Simulation summary

formula, space group, system, method, result
MnRhNiGe, F-43m, -, PBEsol, heat of formation -0.28 eV atom⁻¹
KAs4O6I, P6/mmm, -, GW (G0W0 from PBE), computed smallest valence-to-conduction band gap at the same k-point 4.610 eV
monoclinic ScAlGa2N4, Pm, "[001], [100] shear strain component = +5.4%", PET-OMat-S (machine-learned potential), strain energy 8.937 meV/atom; shear stress σs 4.255 GPa
MgCdTe2, I-42d, -, PBEsol, cell volume per atom 33.8 Å³/atom